DFT results

With DFT-r2SCAN, we obtain for ordered Ta0.25Nb0.75N [Imm2, No. 44] (remark: doubtful: it includes the strain energy of another functional's geometry) an enthalpy of formation of -1.29 eV atom⁻¹.

With PBE0@PBE, we obtain for the wurtzite AlP (11-20) surface (film 7.8 angstroms in thickness) an ionisation energy of 6.68 eV.

Calculations on the Cs2 Ni1 O2 (110) surface [I4/mmm, No. 139] (film 6.2 angstroms in thickness) with DFT-PBEsol yield an ionisation energy of 3.54 eV.

With DFT-PBEsol, we obtain for ordered In0.75Al0.125Ga0.125P0.25Sb0.75 [Imm2, No. 44] a V/N of 30.8 Å³ per atom.